one H2 molecule on free-standing monolayer 1H-MoS2 with one S vacancy in the upper face, in its physisorption well on the upper side by r²SCAN+rVV10 (remark: the molecule can also react with the sheet) -> H-H bond length in the molecule 0.744 Å, maximum atomic displacement in the sheet 0.00 Å, net spin moment 0.00 μ_B
one H2 molecule on free-standing monolayer 1H-WSe2 with two Se vacancies, one in each face and as close as they can be, in its physisorption well by r²SCAN+rVV10 (remark: the molecule can also react with the sheet) -> H-H bond length in the molecule 0.745 Å, maximum atomic displacement in the sheet 0.00 Å, net spin moment 0.00 μ_B